DFT results

r²SCAN gives the neutral point defect V_Ge (next to 2 S, 2 Se and 2 Te) in Ge6SSeTe4 (Pm) (24-atom cell) an average displacement of first-nearest-neighbor atoms away from the defect site of 0.107 Å and a maximum host-atom displacement of 0.297 Å.
r²SCAN predicts that the neutral point defect V_Nb (site 3 of 3) in Nb10Si6C (P-31m) (34-atom cell) (remark: doubtful: the result may have an error that comes from the set-up or the analysis) has an average displacement of first-nearest-neighbor atoms away from the defect site of 0.083 Å.